First-principles data

* Fr₂Li₃I₄Br [C2/m, No. 12]: DFT-PBEsol formation enthalpy -1.54 eV per atom
* SrAu₂Te₂ [P-3m1, No. 164]: rev-vdW-DF2 formation enthalpy -0.63 eV per atom
* Fe₂Ni₃Pd [P4/mmm, No. 123]: DFT-HSE06 (remark: doubtful: it relaxed to a cell whose proportions differ from the given one's by over 8%) formation enthalpy -0.20 eV per atom
* NbIrCo₂ [P4/mmm, No. 123]: DFT-r2SCAN formation enthalpy -0.23 eV per atom